Simulation summary

We ran r2SCAN+rVV10 on C36H42O2 [#2] and found that its mean C Bader volume is 9.0 Å³, its mean H Bader volume is 6.6 Å³ and its mean O Bader volume is 14.3 Å³.
We ran HSE06 on Ba6AuO2 [C2/c] and found that its computed Eg is 0.0 eV.
We ran r2SCAN on CoAu3Zn4 [P4/mmm] and found that its principal component of the electric field gradient at the cobalt site is 2.23 ×10²¹ V/m², its Co quadrupolar asymmetry parameter ηQ is 0.00, its unsigned quadrupole coupling constant (QCC) of Co is 22.6 MHz and its highest nuclear quadrupole resonance frequency of cobalt is 4.85 MHz.
We ran r2SCAN on Pt12Ga3Sb [#123] and found that its mean Pt Bader volume is 16.6 Å³, its mean Ga Bader volume is 10.3 Å³ and its mean Sb Bader volume is 14.7 Å³.
When PtBi2Te [#166] is calculated with r2SCAN+rVV10, the atomic volume is 27 Å^3/atom.
We ran r2SCAN on CaMg8Al4 [#139] and found that its Al–Al nearest-neighbor distance is 2.82 Å, its NN Mg–Al separation is 2.88 Å, its Mg–Mg nearest-neighbor distance is 2.96 Å and its NN Ca–Mg separation is 3.49 Å.
We ran r2SCAN+rVV10 shifted to the HSE06 gap on C18H20N8O2Pd [P-1] and found that its n∞ is 1.75, its electronic contribution to the dielectric constant is 3.06, its n(589 nm) is 1.78, its optical anisotropy Δn in the long-wavelength limit is 0.251, its refractive-index anisotropy at 589 nm is 0.279 and its Vd is 28.
We ran r2SCAN+rVV10 on CaGa2Cl8 [#12] and found that its electron effective mass is 0.62 m_e.